Computed values

P* on Ru(10-11), 1.5 P/nm², most stable site by rev-vdW-DF2 -> lowest of the three vibrational frequencies of P (host atoms fixed) 250 cm⁻¹, second lowest of the three P normal-mode frequencies in a rigid host 264 cm⁻¹, P local vibrational mode (LVM) frequency, highest of three, host frozen 290 cm⁻¹